DFT results

According to r²SCAN+rVV10, the reaction Ge-O + HF → Ge-F + H-O of one molecule with one Ge-O bond in glassy GeO2 (at a representative 1.75 Å Ge–O bond, attacked Ge coordinated by 4 O, leaving O by 2 Ge, Ge–O–Ge angle 132°, before adsorption of the molecule) (remark: a learned potential made the glass) has a Bader effective charge of the Ge being attacked of 2.50 e and a Bader charge of the leaving oxygen of -1.26 e.